We ran r2SCAN+rVV10 on the band of the rock of CH3 bonded to N (the 3rd highest in wavenumber of 3 such; 2 modes per cell) at the reacting site before the step NMe2* + H* → HNMe2 (earlier: HNMe2 dissociates at a bond to H) on adsorbate-free Ru(0001) (simulation cell of 1.0 nm²) (remark: not checked against measurements) and found that its infrared intensity (per cell, field normal to the surface) is 0.1 km/mol.

When MoO2I adsorbed on Mo(110) with an O precoverage of 10.7 nm⁻² (A = 1.12 nm²) is calculated with RPBE//rev-vdW-DF2 (remark: the same calculation in rev-vdW-DF2 missed its lab check on clean surfaces; the layer rearranges into a higher form than its reference, and a lower one may exist; a bond is so stretched that an adsorbate may be little more than its pieces; an adsorbed state may be short-lived; the layer has a lower arrangement that the search missed), the change in adsorption energy from the clean surface (positive if weaker) is 2.28 eV.

When the gas-phase reaction Ru(cyclo[CHCHCHCHN])(EtCp) + Si(OH)(NH2)3 → Ru(cyclo[CHCHCHCHN])(OSi(NH2)3) + EtCpH (second reactant: a molecular model of a silanol on nitride; surface modeled: silicon nitride; EtCpH: 1-ethylcyclopentadiene) is calculated with ωB97X-D3(BJ) (remark: the new group bends back onto the metal, which a surface may not allow), the reaction entropy at 298 K and 1 bar is 10.0 J/(mol K) and the zero-point contribution to the reaction enthalpy is -1.9 kJ/mol.

When the step along [010] on the (100) surface of Rh (Fm-3m) (unreconstructed, one layer high) is calculated with LDA on rescaled PBEsol geometries (remark: the same calculation in r2SCAN+rVV10 missed its lab check), the ratio of step energies (this one's per length to that of the step along [011]) is 1.45 and the step formation energy per length (extrapolated to an isolated step from terraces 5.7 to 13.2 Å wide) is 132.5 meV/Å.